DFT results

Calculations on Mg2LaYNi4Ga4 (C2/m) with vdW-DF3-opt2 yield a volume of 17.1 Å³/atom.